Simulation summary

r2SCAN + T-matrix and Boltzmann transport predicts that a Cu_i center in sapphire (alumina) (charge state +2, 1 unpaired electron, free-carrier scattering neglected, directionally averaged) (remark: this method missed its lab check on dopants that give free carriers; the defect's scattering is probably a little low; leaves out scattering by the defect's spin or reorientation) has a k_L (300 K, defect conc. 1e17 cm⁻³) of 39.5 W/mK, a κ_ph (T = 300 K, n_def = 1 × 10¹⁸ cm⁻³) of 39.1 W/mK, a lattice thermal conductivity (LTC) with 1 × 10^19 defects/cm^3 at room temperature of 36.0 W/mK, a lattice contribution to the thermal conductivity at room temperature with 1 × 10²⁰ defects per cm³ of 23.6 W/mK and a phonon heat conductivity for 1 × 10²¹ defects per cubic centimeter at room temperature of 9.08 W/mK. HSE06 (partly with r2SCAN force constants) + T-matrix and Boltzmann transport predicts that an As_Al center in 2H-aluminum nitride (charge state -1, 1 unpaired electron, free-carrier scattering neglected, directionally averaged) (remark: the same calculation in r2SCAN missed its lab check on dopants that give free carriers; the defect's scattering is probably a little low; leaves out scattering by the defect's spin or reorientation; from a small supercell, whose images affect the defect strongly) has a k_L (300 K, defect conc. 1e17 cm⁻³) of 338 W/mK, a κ_ph (T = 300 K, n_def = 1 × 10¹⁸ cm⁻³) of 321 W/mK, a lattice thermal conductivity (LTC) with 1 × 10^19 defects/cm^3 at room temperature of 239 W/mK and a lattice contribution to the thermal conductivity at room temperature with 1 × 10²⁰ defects per cm³ of 104 W/mK.